Calculations on wurtzite MgS (#186) with WC yield a directional harmonic mean hole mass ⟨1/m_h*⟩⁻¹ of 0.666 m0, a shear modulus (VRH average) of 16.71 GPa, an E_VRH of 45.54 GPa, a single-crystal elastic constant C11 of 80.91 GPa, a single-crystal elastic constant C12 of 48.02 GPa and a single-crystal elastic constant C13 of 43.61 GPa.

With HSE06, we obtain for hexagonal Gd2O3 (P-3m1) a maximum spin magnetic moment on a single atom of 6.844 μ_B.

With r2SCAN, we obtain for Ag4SbBi (#216) an enthalpy of formation of 0.1 eV per atom.

Calculations on Hf2Zr2C3S (Cmmm) (1 + 1 superlattice) with PBEsol yield a mean atomic volume of 14 Å3/atom.